HSE06@PBE run on tetragonal GeSnO2 (P4mm, no. 99) finished: computed minimum vertical band gap = 2.778 eV
PBE0@PBE run on rhombohedral SrAl2HfO6 (R32, no. 155) finished: computed minimum vertical band gap = 6.359 eV